First-principles data

Compound & Space group & Case & Theory & Remark & Result \\
\hline
Ni4NdCa3 & P-6m2, #187 & - & DFT (r2SCAN) & - & volume 24.7 Å³/atom \\
monoclinic SrAcI$_5$ & #10 & - & r2SCAN+rVV10 & - & magnetic moment per atom 0.00 μB/atom \\
orthorhombic KNO$_2$ & #44 & - & hybrid DFT (HSE06) & - & calculated energy gap 4.48 eV \\
tetragonal CaRuSi & #129 & - & DFT (r2SCAN) & - & volume 20.0 Å³/atom \\
NP-LaPdSn & - & (101) surface & RPBE & on (101), nearest to Sn & E$_a$(N$_2$(g) dissociative adsorption, RPBE) 1.59 eV; activation barrier E$_a$ for N$_2$(ads) dissociation calculated with the RPBE functional 1.78 eV; DFT-RPBE transition state energy for dissociative chemisorption of N$_2$ 1.59 eV; RPBE dissociative adsorption energy of N$_2$ (adjacent fragments) 0.90 eV \\
CdBr2 & R-3m & (0001) surface & r2SCAN+rVV10 & - & E$_{vac}$ − E$_{CBM}$ with the slab's XC functional 4.13 eV; ionization potential (same functional as the slab calculation) 7.57 eV \\
monoclinic CsLuO$_2$ & #11 & - & hybrid DFT (HSE06) & - & calculated direct band gap 3.30 eV \\
H|Ge2Si3|CH3 at +2.2% strain with 7.5×10¹² electrons per cm² & - & - & VASP (PBE, rigid bands) & - & electric-field-induced band gap shift 147 meV \\
Cl–Si(O)–NH–Si–OH dimers at +1.2% strain & - & - & DFT (PBE) & - & steric and strain contribution to the energy 0.42 eV per dimer; IP 5.18 eV \\
(001) Ir2ErSi2 surface & I4/mmm, #139 & - & RPBE & - & nitrogen adsorption energy calculated with the RPBE functional -1.20 eV; oxygen adsorption energy calculated with the RPBE functional -1.68 eV; difference in energy of adsorption (N minus O) at the GGA-RPBE level 0.48 eV \\
MoS$_2$:P (15% WS$_2$, [P] = 10^17.85 cm⁻³, growth temperature 650 °C, anion share 0.67) & - & - & VASP (PBEsol with hybrid band edges) & - & log₁₀ of the hole density in cm⁻³ 16.37; decimal logarithm of the solubility in atoms per cubic centimetre 16.95; chemical-potential supersaturation 0.285 eV \\
CaBrCl & P4/nmm & - & DFT (r2SCAN) & - & magnetic moment per atom 0.00 μB/atom \\